Computed values

[GGA-PBEsol] nickel disilicide, non-close-packed step running along [11-2] on the (111) surface, fluorite structure, unreconstructed, single-layer step (remark: the same calculation in r2SCAN+rVV10 missed its lab check; not converged with the slab's thickness or the k-mesh): step line energy normalized to that of the B step (close-packed, triangular microfacet) = 1.70
[RPBE on rescaled PBEsol geometries] tungsten [#229], step running along [01-1] that results from misorientation towards (111) on the (211) surface, not reconstructed, height of one monolayer (remark: the same calculation in r2SCAN+rVV10 missed its lab check; not converged with the slab's thickness or the k-mesh; depends on the convention for the terraces' area, here their perpendicular projection): step energy per unit length normalized to that of the step along [-111] = 1.29, isolated-ledge energy per unit length extrapolated from vicinal surfaces with 6.4–14.6 Å wide terraces = 89.3 meV/Å